Simulation summary

crystal & space group & system & method & remark & result \\
\hline
tetragonal Cd2SnSiAs4 & I-4 & W_Sn defect & the study of a defect in HSE06 (with r²SCAN+rVV10's lattice and size correction) & - & defect's donor level by HSE06, below the conduction-band bottom 0.36 eV; defect's deepest level by HSE06, from the nearer band edge 0.36 eV \\
monoclinic Mg6Se5S & C2/m & Ge_Mg defect & the study of a defect in HSE06 (with r²SCAN's lattice and size correction) & - & defect's donor level by HSE06, below the conduction-band bottom 2.15 eV; defect's deepest level by HSE06, from the nearer band edge 0.63 eV \\
rhombohedral Bi4Te3S3 & R3m & Cl_Te defect & a hydrogen-like model (on r²SCAN+rVV10's band mass) & a hydrogen-like estimate & defect's donor level by HSE06, below the conduction-band bottom 0.00 eV; defect's deepest level by HSE06, from the nearer band edge 0.00 eV \\
cubic gallium aluminum phosphide (Ga3AlP4) & P-43m & Se_P defect & a hydrogen-like model (on r²SCAN's band mass) & a hydrogen-like estimate & defect's donor level by HSE06, below the conduction-band bottom 0.04 eV; defect's deepest level by HSE06, from the nearer band edge 0.04 eV \\
beta-GeS2 & P21/c & P_Ge defect & the study of a defect in HSE06 (with r²SCAN+rVV10's lattice and size correction) & - & defect's donor level by HSE06, below the conduction-band bottom 1.12 eV; defect's acceptor level by HSE06, above the valence-band top 2.67 eV; defect's deepest level by HSE06, from the nearer band edge 1.12 eV \\
Sr3SiO & Pnma & Y on Sr's site & a hydrogen-like model (on r²SCAN+rVV10's band mass) & a hydrogen-like estimate & defect's donor level by HSE06, below the conduction-band bottom 0.00 eV; defect's deepest level by HSE06, from the nearer band edge 0.00 eV \\
orthorhombic Sn3GeO8 & Immm & Cl_O defect & a hydrogen-like model (on r²SCAN's band mass) & a hydrogen-like estimate & defect's donor level by HSE06, below the conduction-band bottom 0.02 eV; defect's deepest level by HSE06, from the nearer band edge 0.02 eV \\
tetragonal gallium molybdenum oxide (Ga2MoO6) & P42/mnm & Na_i defect & the study of a defect in HSE06 (with r²SCAN's lattice and size correction) & - & defect's donor level by HSE06, below the conduction-band bottom 0.14 eV; defect's deepest level by HSE06, from the nearer band edge 0.14 eV \\
β-Ga2O3 & C2/m & substitutional vanadium impurity at the gallium site & the study of a defect in HSE06 (with r²SCAN's lattice and size correction) & - & defect's donor level by HSE06, below the conduction-band bottom 1.93 eV; defect's deepest level by HSE06, from the nearer band edge 1.93 eV \\
M-YNbO4 & - & W_Nb defect & the study of a defect in HSE06 (with r²SCAN's lattice and size correction) & - & defect's donor level by HSE06, below the conduction-band bottom 1.47 eV; defect's acceptor level by HSE06, above the valence-band top 4.65 eV; defect's deepest level by HSE06, from the nearer band edge 1.47 eV \\
orthorhombic cesium sodium gold sulfide (CsNa2AuS2) & Pnnm & In_Na defect & the study of a defect in HSE06 (with r²SCAN+rVV10's lattice and size correction) & - & defect's donor level by HSE06, below the conduction-band bottom 1.75 eV; defect's acceptor level by HSE06, above the valence-band top 2.98 eV; defect's deepest level by HSE06, from the nearer band edge 1.43 eV \\
monoclinic Mg2Si2As3P & C2 & Rh_Si defect & the study of a defect in HSE06 (with r²SCAN's lattice and size correction) & - & defect's donor level by HSE06, below the conduction-band bottom 1.18 eV; defect's acceptor level by HSE06, above the valence-band top 1.13 eV; defect's deepest level by HSE06, from the nearer band edge 0.70 eV \\
triclinic hafnium zirconium oxide (HfZr3O8) & P1 & W_Hf defect & the study of a defect in HSE06 (on r²SCAN's structures) & - & defect's donor level by HSE06, below the conduction-band bottom 2.24 eV; defect's acceptor level by HSE06, above the valence-band top 5.06 eV; defect's deepest level by HSE06, from the nearer band edge 2.61 eV \\
triclinic hafnium zirconium oxide (Hf7ZrO16) & P-1 & substitutional vanadium impurity at the zirconium site & the study of a defect in HSE06 (with r²SCAN's lattice and size correction) & - & defect's donor level by HSE06, below the conduction-band bottom 4.07 eV; defect's acceptor level by HSE06, above the valence-band top 2.31 eV; defect's deepest level by HSE06, from the nearer band edge 2.31 eV \\
hexagonal molybdenum sulfide (MoS2) & P63/mmc & Br_S defect & the study of a defect in HSE06 (with r²SCAN+rVV10's lattice and size correction) & - & defect's donor level by HSE06, below the conduction-band bottom 0.54 eV; defect's deepest level by HSE06, from the nearer band edge 0.54 eV \\
MgZnSeS & P3m1 & Mo on Zn's site & the study of a defect in HSE06 (with r²SCAN's lattice and size correction) & - & defect's donor level by HSE06, below the conduction-band bottom 0.87 eV; defect's acceptor level by HSE06, above the valence-band top 2.20 eV; defect's deepest level by HSE06, from the nearer band edge 0.93 eV \\